Relaxed structures from a DFT study of an O vacancy near the interface of amorphous SiO2 on β-Ga2O3(-201)

They can include metastable forms and reference structures, such as a clean host or a free molecule. Learned potentials proposed many of the starting structures, and made any amorphous part.

A reaction's end (Ga60HO155Si33, net moment 1 μB), relaxed in r2SCAN:
249
Lattice="10.5862 0 0 0.3246 10.5813 0 0 0 27.0751" pbc="T T T"
Ga 4.117 6.865 0.339
Ga 8.023 0.596 0.399
Ga 10.3 2.882 0.641
Ga 1.786 4.771 0.678
O 9.816 1.1 0.846
O 3.544 5.173 0.83
O 5.857 7.182 0.907
O 8.082 9.393 0.902
O 8.977 6.51 1.041
O 1.466 3.032 1.107
O 2.09 0.317 1.238
Ga 6.407 8.846 1.337
O 10.774 8.875 1.267
O 6.974 1.646 1.428
O 3.063 8.011 1.417
O 4.151 2.382 1.477
O 6.333 4.475 1.453
O 5.164 10.119 1.522
O 9.109 3.85 1.578
O 0.867 5.986 1.679
Ga 4.594 4.096 2.209
Ga 0.195 0.077 2.286
Ga 5.348 1.217 2.35
Ga 7.479 3.243 2.317
Ga 6.631 6.104 2.317
Ga 9.068 8.469 2.287
Ga 2.51 2.103 2.407
Ga 1.5 7.548 2.446
Ga 3.562 9.613 2.437
Ga 9.733 5.457 2.525
O 7.245 7.996 2.982
O 0.831 1.531 3.311
O 1.74 9.318 3.339
O 9.565 10.058 3.269
O 3.021 3.684 3.396
O 7.996 5.307 3.444
O 5.119 5.683 3.374
O 10.086 7.285 3.411
O 3.53 0.75 3.464
O 5.821 2.878 3.46
O 6.407 0.094 3.636
O 8.573 2.281 3.661
O 0.176 4.384 3.727
O 4.586 8.54 3.682
O 2.36 6.535 3.792
Ga 8.072 0.608 4.172
Ga 10.271 2.687 4.199
Ga 1.887 4.817 4.238
Ga 4.089 6.871 4.261
Ga 6.245 9.038 4.268
Ga 1.598 9.422 5.233
Ga 3.47 0.938 5.31
Ga 5.646 3.085 5.268
Ga 7.827 5.229 5.289
Ga 9.991 7.32 5.284
O 3.275 9.839 5.848
O 5.153 1.409 5.876
O 7.337 3.557 5.863
O 9.518 5.65 5.887
O 1.083 7.769 5.856
O 0.111 0.046 5.999
O 7.945 0.72 6.047
O 6.636 6.426 6.009
O 8.781 8.52 5.976
O 2.315 2.15 6.072
O 10.153 2.816 6.069
O 4.49 4.262 6.075
O 1.735 4.915 6.1
O 3.905 7.031 6.104
O 6.071 9.169 6.087
Ga 9.452 10.043 7.023
Ga 6.156 0.366 7.125
Ga 0.764 1.562 7.074
Ga 8.362 2.463 7.064
Ga 2.953 3.671 7.118
Ga 10.569 4.546 7.103
Ga 5.109 5.797 7.094
Ga 2.143 6.667 7.084
Ga 7.26 7.93 7.095
Ga 4.295 8.805 7.12
O 9.57 1.219 8.064
O 3.337 5.415 8.119
O 0.599 6.082 8.122
O 5.511 7.552 8.091
O 2.748 8.2 8.108
O 7.683 9.683 8.071
O 4.918 10.357 8.119
O 6.841 1.882 8.165
O 1.172 3.316 8.155
O 9.016 3.949 8.158
O 10.479 8.962 8.236
O 1.77 0.494 8.316
O 6.16 4.728 8.303
O 8.317 6.83 8.276
O 3.982 2.614 8.373
Ga 10.01 7.288 8.818
Ga 7.841 5.159 8.879
Ga 1.582 9.397 8.853
Ga 3.445 0.947 8.982
Ga 5.66 3.073 8.953
Ga 9.441 1.336 9.897
Ga 7.5 9.833 9.937
Ga 1.044 3.426 10.031
Ga 3.196 5.538 9.974
Ga 5.339 7.684 9.953
O 7.063 8.107 10.402
O 9.227 10.25 10.393
O 4.893 5.978 10.466
O 0.497 1.774 10.577
O 2.719 3.887 10.624
O 7.744 5.222 10.744
O 2.093 6.787 10.743
O 9.903 7.326 10.67
O 4.257 8.93 10.681
O 1.398 9.436 10.686
O 6.034 0.377 10.79
O 3.221 1.153 10.797
O 5.679 3.253 10.809
O 10.453 4.587 10.912
O 8.4 2.288 11.191
Ga 8.066 7.046 11.579
Ga 10.301 9.178 11.589
Ga 0.575 6.19 11.693
Ga 2.768 8.371 11.743
Ga 5.813 4.933 11.784
Ga 1.57 0.707 11.91
Ga 6.5 1.848 11.931
Ga 8.854 4.138 11.925
Ga 3.621 2.818 12.031
Ga 4.74 10.458 11.955
O 8.736 8.65 12.465
O 10.46 0.168 12.632
O 6.466 6.466 12.621
O 3.018 10.007 12.697
Ga 9.198 1.416 12.846
O 4.85 1.601 12.782
O 0.798 7.88 12.816
O 2.004 2.323 12.944
O 4.304 4.424 12.882
O 9.085 5.972 12.898
O 7.158 3.686 13.042
O 1.527 5.178 13.013
O 3.738 7.275 12.984
O 5.78 9.377 13.183
O 7.558 0.753 13.281
O 9.763 3.097 13.299
Ga 7.562 9.52 13.531
Ga 3.191 5.694 13.648
Ga 0.902 3.569 13.724
Ga 5.474 7.63 13.707
Si 8.512 6.583 14.377
Si 0.628 7.917 14.444
O 7.448 7.833 14.518
Si 7.153 3.873 14.701
O 0.857 9.427 14.932
O 9.851 7.252 15.016
H 5.76 4.086 15.137
O 7.989 5.222 15.111
O 1.726 6.917 15.093
O 0.635 4.291 15.389
O 4.839 7.192 15.367
O 7.646 2.514 15.476
O 9.083 0.242 15.668
O 3.091 5.134 15.714
Si 1.448 5.54 15.949
Si 0.319 10.331 16.146
Si 7.986 1.225 16.392
O 0.897 1.055 16.469
O 2.79 2.843 16.553
Si 3.916 3.994 16.637
Si 4.788 8 16.726
O 3.834 9.345 16.794
O 6.694 0.374 16.899
O 6.305 8.462 17.139
O 0.86 5.949 17.379
O 0.334 9.341 17.414
Si 1.858 1.909 17.462
O 8.771 1.689 17.723
O 4.128 7.125 17.943
Si 6.634 9.784 17.999
O 2.921 0.996 18.236
O 7.946 4.109 18.159
O 4.128 4.55 18.166
Si 3.697 10.044 18.266
O 1.058 2.774 18.556
O 8.979 6.413 18.62
Si 10.6 6.241 18.734
O 6.293 6.057 18.76
O 5.239 10.067 18.835
Si 8.26 2.695 18.863
Si 4.683 5.93 18.861
Si 0.86 9.117 18.932
O 7.888 9.54 19.006
Si 7.745 5.449 19.052
O 2.454 9.355 19.079
O 0.59 7.594 19.37
O 6.874 2.171 19.528
O 0.308 5.016 19.722
O 10.454 10.087 19.796
O 9.448 2.809 19.949
Si 0.358 3.414 19.864
Si 8.903 9.813 20.25
O 4.176 6.05 20.389
O 7.76 5.009 20.609
Si 6.815 1.555 21.039
O 8.008 0.48 21.084
O 5.385 0.853 21.295
O 1.094 3.144 21.251
O 8.998 8.584 21.305
O 3.204 10.283 21.686
O 3.387 2.327 21.999
O 7.194 2.756 22.048
Si 7.179 4.375 21.989
Si 4.281 5.638 21.966
Si 3.994 0.851 22.116
O 5.616 4.748 22.147
Si 2.223 3.37 22.376
O 2.927 4.824 22.357
O 0.796 8.807 22.521
Si 9.736 8.678 22.754
Si 2.073 9.792 22.806
O 4.436 6.903 22.959
O 8.154 4.945 23.136
O 1.114 0.609 23.287
O 9.211 10.033 23.494
O 9.244 7.362 23.561
O 4.348 0.63 23.682
O 1.503 3.091 23.823
O 2.982 9.215 24.008
Si 8.206 6.227 24.123
O 6.681 6.676 24.3
Si 0.897 1.711 24.428
Si 5.181 7.253 24.383
O 5.493 8.851 24.513
Si 4.327 9.938 24.603
O 9.898 1.621 24.766
Si 8.977 0.252 24.898
O 8.707 5.763 25.573
O 4.252 6.809 25.609
O 7.665 0.71 25.687
O 1.635 1.366 25.839
O 9.957 9.704 25.884
O 4.073 10.444 26.121
O 10.789 7.217 26.282
O 1.82 9.317 26.363
Si 2.256 0.123 26.686
O 10.723 4.624 26.699
Si 9.774 6.014 26.74
Si 0.365 8.759 26.689

A reaction's end (Ga60HO155Si33, net moment 1 μB), relaxed in r2SCAN under constraints:
249
Lattice="10.5862 0 0 0.3246 10.5813 0 0 0 27.0751" pbc="T T T"
Ga 4.119 6.866 0.339
Ga 8.024 0.598 0.393
Ga 10.302 2.886 0.636
Ga 1.789 4.774 0.676
O 9.817 1.104 0.84
O 3.546 5.175 0.832
O 5.859 7.185 0.905
O 8.084 9.396 0.899
O 8.981 6.515 1.037
O 1.467 3.035 1.106
O 2.089 0.324 1.232
Ga 6.409 8.849 1.334
O 10.776 8.879 1.263
O 6.976 1.648 1.423
O 3.062 8.015 1.411
O 4.153 2.385 1.474
O 6.335 4.478 1.45
O 5.165 10.121 1.517
O 9.111 3.853 1.573
O 0.869 5.989 1.675
Ga 4.596 4.097 2.208
Ga 0.196 0.081 2.281
Ga 5.35 1.22 2.345
Ga 7.481 3.245 2.312
Ga 6.633 6.107 2.315
Ga 9.07 8.472 2.283
Ga 2.512 2.106 2.404
Ga 1.502 7.551 2.442
Ga 3.563 9.616 2.431
Ga 9.735 5.46 2.521
O 7.248 7.999 2.979
O 0.833 1.534 3.308
O 1.743 9.321 3.334
O 9.567 10.062 3.264
O 3.024 3.685 3.395
O 7.999 5.311 3.44
O 5.122 5.685 3.373
O 10.089 7.289 3.407
O 3.532 0.751 3.459
O 5.823 2.88 3.456
O 6.409 0.097 3.632
O 8.575 2.284 3.656
O 0.178 4.386 3.723
O 4.588 8.542 3.677
O 2.363 6.537 3.787
Ga 8.074 0.611 4.168
Ga 10.273 2.69 4.195
Ga 1.89 4.82 4.235
Ga 4.091 6.874 4.258
Ga 6.247 9.041 4.264
Ga 1.6 9.424 5.228
Ga 3.472 0.94 5.306
Ga 5.648 3.087 5.264
Ga 7.83 5.231 5.285
Ga 9.994 7.323 5.28
O 3.277 9.841 5.844
O 5.155 1.411 5.872
O 7.34 3.559 5.859
O 9.521 5.652 5.883
O 1.086 7.772 5.851
O 0.114 0.048 5.994
O 7.947 0.723 6.043
O 6.639 6.428 6.005
O 8.783 8.522 5.97
O 2.318 2.152 6.067
O 10.156 2.818 6.065
O 4.492 4.264 6.071
O 1.738 4.917 6.096
O 3.907 7.032 6.101
O 6.073 9.171 6.083
Ga 9.454 10.045 7.017
Ga 6.158 0.369 7.122
Ga 0.766 1.564 7.069
Ga 8.364 2.466 7.06
Ga 2.956 3.673 7.114
Ga 10.572 4.548 7.1
Ga 5.112 5.799 7.09
Ga 2.146 6.669 7.08
Ga 7.263 7.933 7.09
Ga 4.297 8.806 7.117
O 9.573 1.22 8.058
O 3.34 5.417 8.116
O 0.602 6.084 8.117
O 5.513 7.553 8.088
O 2.75 8.201 8.104
O 7.685 9.686 8.066
O 4.92 10.359 8.114
O 6.842 1.885 8.161
O 1.175 3.318 8.151
O 9.018 3.952 8.152
O 10.482 8.963 8.23
O 1.773 0.496 8.311
O 6.162 4.73 8.299
O 8.319 6.833 8.27
O 3.983 2.616 8.369
Ga 10.012 7.29 8.813
Ga 1.584 9.399 8.848
Ga 7.844 5.162 8.873
Ga 3.447 0.948 8.978
Ga 5.661 3.076 8.951
Ga 9.446 1.334 9.892
Ga 7.503 9.835 9.933
Ga 1.052 3.425 10.028
Ga 3.201 5.538 9.971
Ga 5.344 7.682 9.951
O 7.067 8.109 10.397
O 9.231 10.248 10.388
O 4.896 5.977 10.468
O 0.503 1.773 10.572
O 2.725 3.889 10.625
O 7.749 5.225 10.737
O 2.098 6.785 10.742
O 9.906 7.327 10.665
O 4.261 8.93 10.676
O 1.401 9.436 10.681
O 6.037 0.379 10.785
O 3.225 1.153 10.793
O 5.674 3.255 10.807
O 10.458 4.588 10.904
O 8.406 2.286 11.181
Ga 8.069 7.047 11.573
Ga 10.304 9.178 11.585
Ga 0.576 6.19 11.688
Ga 2.771 8.373 11.736
Ga 5.818 4.932 11.789
Ga 1.574 0.708 11.906
Ga 6.504 1.85 11.927
Ga 8.861 4.138 11.915
Ga 3.627 2.818 12.032
Ga 4.744 10.459 11.95
O 8.739 8.649 12.463
O 10.463 0.168 12.629
O 6.47 6.47 12.617
O 3.021 10.006 12.692
Ga 9.201 1.417 12.84
O 4.854 1.6 12.779
O 0.799 7.878 12.81
O 2.01 2.321 12.941
O 4.31 4.423 12.901
O 9.087 5.973 12.894
O 7.163 3.683 13.02
O 1.526 5.173 13.01
O 3.741 7.279 12.979
O 5.782 9.377 13.179
O 7.562 0.752 13.274
O 9.769 3.097 13.291
Ga 7.564 9.521 13.526
Ga 3.186 5.702 13.637
Ga 0.906 3.562 13.723
Ga 5.477 7.63 13.709
Si 8.511 6.583 14.372
Si 0.629 7.913 14.438
O 7.447 7.834 14.517
Si 7.13 3.872 14.692
O 0.866 9.42 14.929
O 9.851 7.253 15.012
O 7.987 5.22 15.107
O 1.726 6.903 15.076
O 0.657 4.27 15.398
O 4.832 7.198 15.367
O 7.649 2.508 15.463
O 9.088 0.234 15.664
O 3.081 5.138 15.763
H 5.194 3.749 15.996
Si 1.444 5.539 15.953
Si 0.335 10.344 16.133
O 0.904 1.085 16.42
Si 7.99 1.219 16.384
O 2.883 2.786 16.555
Si 3.908 4.014 16.664
Si 4.779 7.999 16.73
O 3.82 9.339 16.807
O 6.695 0.373 16.894
O 6.293 8.464 17.148
Si 1.864 1.915 17.436
O 0.832 5.965 17.367
O 0.375 9.376 17.417
O 8.775 1.685 17.714
O 4.122 7.112 17.94
Si 6.628 9.791 18
O 7.951 4.106 18.155
O 4.124 4.538 18.191
O 2.85 0.968 18.269
Si 3.683 10.033 18.283
O 1.064 2.828 18.494
O 8.961 6.419 18.615
Si 10.581 6.251 18.728
O 6.285 6.046 18.762
O 5.233 10.087 18.831
Si 8.272 2.692 18.855
Si 4.676 5.925 18.87
Si 0.868 9.122 18.939
Si 7.739 5.444 19.05
O 7.883 9.548 19.008
O 2.467 9.314 19.111
O 0.566 7.603 19.365
O 6.887 2.17 19.526
O 0.298 5.027 19.716
Si 0.374 3.425 19.831
O 10.457 10.093 19.796
O 9.471 2.802 19.931
Si 8.906 9.816 20.249
O 4.173 6.063 20.396
O 7.764 5.002 20.606
Si 6.823 1.556 21.037
O 8.016 0.482 21.087
O 1.133 3.14 21.202
O 5.392 0.854 21.289
O 9.002 8.584 21.3
O 3.211 10.287 21.687
O 3.402 2.329 22.012
O 7.196 2.757 22.048
Si 7.181 4.376 21.988
Si 4.283 5.643 21.971
Si 4.005 0.85 22.118
O 5.619 4.752 22.144
Si 2.229 3.37 22.36
O 2.929 4.826 22.357
O 0.802 8.806 22.517
Si 9.741 8.678 22.749
Si 2.079 9.792 22.803
O 4.439 6.905 22.964
O 8.157 4.946 23.134
O 1.117 0.607 23.284
O 9.214 10.031 23.491
O 9.25 7.361 23.556
O 4.366 0.622 23.679
O 1.484 3.094 23.796
O 2.989 9.216 24.006
Si 8.211 6.229 24.121
O 6.686 6.677 24.299
Si 0.892 1.716 24.417
Si 5.184 7.25 24.389
O 5.496 8.848 24.53
Si 4.333 9.938 24.605
O 9.895 1.62 24.759
Si 8.975 0.251 24.893
O 8.713 5.766 25.57
O 4.254 6.799 25.611
O 7.663 0.712 25.682
O 1.636 1.381 25.829
O 9.95 9.704 25.882
O 4.07 10.456 26.117
O 10.795 7.221 26.279
O 1.816 9.332 26.354
Si 2.253 0.136 26.679
O 0.141 4.627 26.695
Si 9.78 6.018 26.737
Si 0.366 8.764 26.685

A reaction's end (Ga60HO155Si33, net moment 1 μB), relaxed in r2SCAN:
249
Lattice="10.5862 0 0 0.3246 10.5813 0 0 0 27.0751" pbc="T T T"
Ga 4.123 6.869 0.338
Ga 8.029 0.601 0.392
Ga 10.307 2.887 0.634
Ga 1.794 4.776 0.673
O 9.822 1.106 0.838
O 3.551 5.178 0.828
O 5.864 7.187 0.902
O 8.089 9.398 0.897
O 8.985 6.515 1.033
O 1.472 3.037 1.102
O 2.094 0.325 1.231
Ga 6.414 8.852 1.331
O 10.78 8.881 1.26
O 6.981 1.651 1.421
O 6.34 4.48 1.447
O 3.068 8.018 1.41
O 4.157 2.388 1.471
O 5.17 10.124 1.515
O 9.116 3.855 1.57
O 0.874 5.992 1.672
Ga 4.601 4.1 2.205
Ga 0.202 0.084 2.279
Ga 5.355 1.222 2.343
Ga 7.486 3.248 2.31
Ga 6.638 6.109 2.312
Ga 9.075 8.475 2.281
Ga 2.517 2.108 2.401
Ga 1.506 7.554 2.44
Ga 3.568 9.619 2.43
Ga 9.74 5.463 2.518
O 7.253 8.001 2.977
O 0.838 1.537 3.305
O 1.748 9.323 3.332
O 9.572 10.065 3.262
O 3.028 3.688 3.391
O 8.004 5.313 3.437
O 5.126 5.687 3.369
O 10.094 7.291 3.404
O 3.537 0.754 3.457
O 5.828 2.883 3.454
O 6.414 0.099 3.629
O 8.58 2.287 3.654
O 0.183 4.389 3.72
O 4.593 8.545 3.674
O 2.368 6.54 3.785
Ga 8.079 0.614 4.165
Ga 10.278 2.693 4.192
Ga 1.895 4.823 4.232
Ga 4.096 6.876 4.255
Ga 6.252 9.043 4.262
Ga 1.606 9.426 5.226
Ga 3.478 0.942 5.304
Ga 5.654 3.09 5.262
Ga 7.835 5.234 5.282
Ga 9.999 7.325 5.277
O 1.091 7.774 5.848
O 3.283 9.843 5.842
O 5.161 1.413 5.869
O 7.345 3.562 5.856
O 9.526 5.655 5.88
O 0.119 0.051 5.991
O 7.952 0.726 6.04
O 6.644 6.431 6.002
O 8.788 8.525 5.967
O 2.323 2.154 6.064
O 10.162 2.821 6.062
O 4.497 4.267 6.068
O 1.743 4.92 6.093
O 3.912 7.035 6.098
O 6.079 9.174 6.081
Ga 9.46 10.048 7.014
Ga 6.163 0.372 7.119
Ga 0.772 1.566 7.066
Ga 8.369 2.468 7.057
Ga 2.961 3.675 7.111
Ga 10.578 4.551 7.097
Ga 5.117 5.801 7.088
Ga 2.151 6.672 7.077
Ga 7.268 7.936 7.088
Ga 4.303 8.809 7.114
O 9.579 1.223 8.055
O 1.181 3.32 8.149
O 9.023 3.955 8.149
O 3.345 5.419 8.113
O 0.607 6.087 8.114
O 5.519 7.555 8.085
O 2.756 8.204 8.102
O 7.691 9.689 8.064
O 4.926 10.362 8.112
O 6.848 1.888 8.158
O 10.487 8.966 8.227
O 1.778 0.499 8.308
O 6.167 4.733 8.296
O 8.325 6.836 8.267
O 3.989 2.618 8.366
Ga 10.018 7.293 8.809
Ga 1.59 9.401 8.845
Ga 5.667 3.078 8.948
Ga 7.849 5.164 8.869
Ga 3.453 0.951 8.976
Ga 9.453 1.337 9.888
Ga 5.349 7.685 9.948
Ga 7.508 9.838 9.93
Ga 1.058 3.428 10.025
Ga 3.207 5.541 9.968
O 7.073 8.112 10.394
O 9.237 10.251 10.385
O 4.902 5.98 10.465
O 0.509 1.776 10.57
O 2.731 3.891 10.623
O 7.755 5.228 10.733
O 2.104 6.788 10.739
O 9.912 7.33 10.661
O 4.267 8.933 10.673
O 1.407 9.439 10.678
O 6.043 0.382 10.782
O 3.23 1.156 10.791
O 5.679 3.257 10.805
O 10.465 4.591 10.9
O 8.412 2.289 11.176
Ga 8.075 7.049 11.569
Ga 10.31 9.181 11.582
Ga 0.582 6.194 11.684
Ga 2.777 8.376 11.733
Ga 5.824 4.935 11.786
Ga 1.58 0.711 11.904
Ga 6.51 1.853 11.924
Ga 8.868 4.14 11.909
Ga 4.75 10.461 11.948
Ga 3.634 2.822 12.03
O 8.746 8.652 12.46
O 10.47 0.171 12.626
O 6.476 6.472 12.614
O 3.027 10.009 12.689
Ga 9.207 1.419 12.836
O 4.86 1.603 12.776
O 0.806 7.882 12.807
O 2.016 2.324 12.939
O 4.317 4.426 12.898
O 9.095 5.976 12.889
O 7.172 3.685 13.015
O 1.533 5.177 13.007
O 3.748 7.281 12.975
O 5.788 9.38 13.177
O 7.568 0.754 13.27
O 9.775 3.1 13.286
Ga 7.571 9.523 13.523
Ga 3.193 5.704 13.636
Ga 0.911 3.567 13.719
Ga 5.484 7.633 13.705
Si 8.519 6.586 14.367
Si 0.636 7.917 14.434
O 7.453 7.835 14.514
Si 7.146 3.871 14.687
O 0.87 9.423 14.927
O 9.858 7.255 15.007
O 7.999 5.22 15.102
O 1.733 6.908 15.075
O 0.653 4.279 15.391
O 4.836 7.198 15.362
O 7.663 2.506 15.459
O 9.087 0.227 15.666
O 3.083 5.138 15.759
Si 1.445 5.543 15.949
H 5.174 3.716 16.024
Si 0.332 10.335 16.136
O 0.899 1.073 16.437
Si 7.993 1.217 16.384
O 2.853 2.797 16.561
Si 3.892 4.011 16.672
Si 4.782 8 16.725
O 3.824 9.342 16.802
O 6.695 0.375 16.894
O 6.297 8.464 17.143
Si 1.857 1.908 17.449
O 0.836 5.966 17.366
O 0.365 9.358 17.414
O 8.776 1.683 17.716
O 4.123 7.116 17.936
Si 6.629 9.79 17.997
O 7.954 4.106 18.152
O 4.109 4.544 18.197
O 2.866 0.972 18.266
Si 3.687 10.033 18.278
O 1.057 2.81 18.513
O 8.961 6.42 18.611
Si 10.582 6.249 18.726
O 6.282 6.041 18.752
O 5.235 10.08 18.831
Si 8.269 2.691 18.855
Si 4.673 5.929 18.868
Si 0.866 9.117 18.936
Si 7.738 5.444 19.044
O 7.885 9.546 19.004
O 2.464 9.319 19.101
O 0.569 7.598 19.368
O 6.882 2.172 19.522
O 0.294 5.024 19.712
Si 0.365 3.422 19.841
O 10.457 10.092 19.792
O 9.461 2.803 19.938
Si 8.905 9.817 20.246
O 4.177 6.072 20.396
O 7.76 5.006 20.602
Si 6.82 1.558 21.034
O 8.014 0.483 21.082
O 1.121 3.146 21.216
O 5.389 0.857 21.286
O 9.001 8.587 21.299
O 3.209 10.29 21.683
O 3.399 2.333 22.006
O 7.196 2.759 22.044
Si 7.181 4.379 21.985
Si 4.284 5.647 21.969
Si 4.002 0.855 22.113
O 5.618 4.754 22.143
Si 2.228 3.375 22.363
O 2.929 4.831 22.353
O 0.802 8.81 22.515
Si 9.741 8.681 22.747
Si 2.079 9.796 22.801
O 4.441 6.908 22.964
O 8.157 4.95 23.129
O 1.118 0.611 23.282
O 9.216 10.035 23.489
O 9.25 7.364 23.555
O 4.363 0.628 23.676
O 1.492 3.097 23.802
O 2.99 9.219 24.003
Si 8.212 6.231 24.118
O 6.688 6.681 24.299
Si 0.896 1.718 24.418
Si 5.187 7.256 24.386
O 5.499 8.854 24.522
Si 4.334 9.942 24.601
O 9.898 1.624 24.758
Si 8.979 0.254 24.891
O 8.717 5.765 25.566
O 4.257 6.807 25.609
O 7.667 0.713 25.681
O 1.637 1.379 25.83
O 9.958 9.708 25.879
O 4.074 10.457 26.115
O 10.796 7.223 26.275
O 1.822 9.33 26.354
Si 2.257 0.136 26.678
O 0.146 4.629 26.692
Si 9.783 6.019 26.733
Si 0.37 8.765 26.682
